[PET-OMAD-S+D3(BJ) (machine-learned potential)] HfGeTe₄ [Cmc2₁, #36], under biaxial strain of +0.75% in the (010) plane: strain energy Es = 0.788 meV/atom, mean in-plane stress σ∥ (positive = tensile) = 0.629 GPa
[EAM (force field)] Al₂Cu [P3̄m1, #164], under biaxial strain of +4.5% in the (112̄0) plane (remark: doubtful: it relaxed to a cell whose proportions differ from the given one's by over 8%): strain energy Es = 25.99 meV/atom, mean in-plane stress σ∥ (positive = tensile) = 5.173 GPa
[PBEsol] Ni₃Cu₂Al₅ [P4/mmm, #123], -1.5% uniaxial deformation along [110] (remark: doubtful): strain energy Es = 1.603 meV/atom
[PBE] LiAuTe [Fddd, #70], +1.5% uniaxial deformation along [010]: strain energy Es = 0.233 meV/atom, stress along the uniaxial loading direction (positive for tension) = 0.204 GPa